Simulation summary

zincite (zinc oxide), N substitutional on O complexed with the Li interstitial, charge +1, spin 1/2, about Cs symmetry by DD-PBE0 on HSE06 geometries -> total spin population on the Li atoms 0.00 electrons, total spin population on the N atoms 0.73 electrons, total spin population on the O atoms 0.16 electrons, total spin population on the Zn atoms 0.11 electrons
diamond cubic Si (space group Fd-3m), Zn on Si's site next to interstitial Li, charge 0, spin 1/2, about C1 symmetry by HSE06 (remark: probably depends on the cell's size) -> total spin population on the Li atoms 0.01 electrons, total spin population on the Si atoms 0.90 electrons, total spin population on the Zn atoms 0.09 electrons